r²SCAN+U predicts that SrGa3Cr9O19 in P63/mmc has a largest atomic moment of 2.42 μB, a magnetisation of 0.00 T and a lead of parallel spins over the best other order of -29 meV per magnetic atom.